Task: estimate the PBEsol result for the (100) surface of BeZnSn2As4 [I-4] (5.7 Å film).
Answer: electron affinity 4.1 eV

Q: What does r2SCAN+D3(BJ) give for a sheet of SnZrBr6 [C2/m] (1 layer)?
A: The electron affinity is 4.3 eV.

Task: estimate the HISS result for the (001) face of Ca1 F4 Mg1 [C2/c] (7.8 Å film).
Answer: electron affinity 0.9 eV

Task: estimate the r²SCAN result for the (11-20) face of Ba1 Ge1 Ir1 O6 [P312] (10.2 Å film) (remark: not the ground state).
Answer: electron affinity 6.0 eV

Q: What does rev-vdW-DF2 give for the (11-20) face of Cl6 K1 Rb2 Rh1 [P-3m1] (10.5 Å film)?
A: The electron affinity is 4.5 eV.

Task: estimate the LAK result for the (110) face of zinc-blende BeO (10.8 Å film).
Answer: electron affinity 1.2 eV
Experimentally, BeO (P63mc) has an electron affinity of 1.5 eV.

Q: What does r²SCAN give for the (11-20) surface of Cd2Zn3S3Se2 [R3m] (8.0 Å film)?
A: The electron affinity is 3.9 eV.

Q: What does r2SCAN+D3(BJ) give for a sheet of Bi1 In2 Sb1 Te6 [Pm] (1 layer) (remark: doubtful)?
A: The electron affinity is 4.6 eV.

Q: What does HSE06 give for the (100) face of Al3 As2 Sb1 [Pmn21] (12.4 Å film)?
A: The electron affinity is 4.1 eV.

Q: What does r2SCAN-L give for a sheet of Pt2 Se6 Sn1?
A: The electron affinity is 4.2 eV.

Task: estimate the LDA result for the (11-20) face of Ba1 Bi1 O6 Rh1 [P312] (5.4 Å film).
Answer: electron affinity 5.7 eV

Q: What does r2SCAN+D3(BJ)-ATM give for the (001) face of ordered Mg0.5Zn0.5S [Pnma] (6.9 Å film)?
A: The electron affinity is 3.0 eV.

Q: What does HSE06 give for the (001) surface of InP [P42/mnm] (10.4 Å film)?
A: The electron affinity is 4.1 eV.
In experiments on InP (F-43m), the electron affinity is 4.4 eV (300 K).

Q: What does vdW-DF3-opt2 give for the (100) face of wurtzite-derived Mg2SbN3 (10.3 Å film)?
A: The electron affinity is 3.6 eV.

Q: What does r²SCAN give for the (100) face of Mo1 O6 V2 [P42/mnm] (4.7 Å film)?
A: The electron affinity is 5.4 eV.

Task: estimate the optB86b-vdW result for the (11-20) face of Ca1 P2 Zr1 [R3m] (9.4 Å film).
Answer: electron affinity 4.1 eV